- rhombohedral Cr-Al compound Cr5Al8 in R3m, no. 160, (10-11) surface: RPBE adsorption energy of H by RPBE -0.62 eV, adsorption energy of N by RPBE -1.28 eV, adsorption energy of H less that of N by RPBE 0.652 eV
- trigonal Cu-In compound Cu3In2 in P-3m1, no. 164: r2SCAN meta-GGA bulk modulus 100 GPa
- α-Y2TiO5, point defect Be_i: r2SCAN, against HSE06's band edges defect's deepest level, from the nearer band edge 1.23 eV
- MgSn2O3 in Pnma: DD-r2SCANH with spin-orbit coupling excess of the least direct gap over the band gap by DD-r2SCANH 0.40 eV
- orthorhombic Cd4OS3 in Pmn21, no. 31, point defect C_O: the study of a defect (r2SCAN, against HSE06's band edges, with one trapped carrier's self-interaction removed) defect's formation energy in mid-gap, under the growth that favours it 2.69 eV
- monoclinic Zr-Mn-Ni compound Zr2Mn3Ni4 in C2/m, no. 12: r2SCAN meta-GGA density 7.73 g/cm³, energy above competing phases 71 meV/atom, cohesive energy 4.68 eV/atom, states at Fermi level 0.70 per eV per atom
- triclinic Ca7BiZr8(BO3)16 in P-1, no. 2, (100) surface: r2SCAN meta-GGA (remark: may be polar) surface energy 0.70 J/m2
- GdCrO3 in Pnma: r2SCAN+U+rVV10 (remark: the magnetic order is undecided) largest atomic moment 6.85 μB, magnetisation 0.00 T, lead of parallel spins over the best other order -27 meV per magnetic atom
- triclinic ordered CuIn0.125Ga0.875O2 in P1, no. 1, (111) surface: r2SCAN meta-GGA (remark: may be polar) surface energy 0.79 J/m2
- Nb2AlC MAX phase in P63/mmc, (0001) surface: r2SCAN meta-GGA adsorption energy of whole H2O in r2SCAN -0.74 eV
- VCo4Ga3 in I4/mmm: r2SCAN meta-GGA formation energy -0.25 eV/atom
- orthorhombic Y-Pt-Zn compound Y3Pt2Zn3 in Cmcm, no. 63: r2SCAN meta-GGA bulk modulus 92 GPa
- AgCd8Zn23Te32 in P-42m: r2SCAN+rVV10 density 5.76 g/cm³, energy above competing phases 20 meV/atom, cohesive energy 2.57 eV/atom, states at Fermi level 0.19 per eV per atom
- Ti3Nb2Mo in P21/m: r2SCAN meta-GGA magnetic moment 0.00 μB/atom
- La4SnBi2 in I-42d: r2SCAN+rVV10 shear modulus 27 GPa, Young's modulus 69 GPa
- monoclinic CsNi2As2 (cesium nickel arsenide) in C2/m, no. 12: r2SCAN+rVV10 formation energy -0.48 eV/atom
- InCrCl6 in C2: r2SCAN+rVV10 barrier to sliding 0.98 meV/Å², barrier to sliding, at the harder gap if there are two 0.98 meV/Å²
- Cu32B in Pm-3m, no spin: r2SCAN meta-GGA volume 11.4 Å³/atom
- perovskite holmium orthochromite, neutral point defect Va_O, O-rich: r2SCANh formation energy 5.85 eV
- Sc5GeTe5 in C2/m, (010) surface: r2SCAN meta-GGA adsorption energy of whole H2 in r2SCAN -0.18 eV
- orthorhombic Na2MnSe2 (sodium manganese selenide) in Ibam, no. 72, (130) surface: r2SCAN meta-GGA surface energy 0.37 J/m2
- orthorhombic Ba-Au compound BaAu in Pnma, no. 62: r2SCAN+rVV10 bulk modulus 37 GPa
- rhombohedral ZnMnSiO4 in R-3, no. 148: r2SCAN+U formation energy -2.43 eV/atom
- tetragonal CoNiSi4 (cobalt nickel silicide) in P4/mmm, no. 123, point defect Zn_i: r2SCAN meta-GGA binding energy of one added Zn atom -2.88 eV, voltage for one added Zn atom -1.44 V, volume that one added Zn atom takes up 10.1 Å³, change of the cell's net moment with one Zn atom added 0.00 μB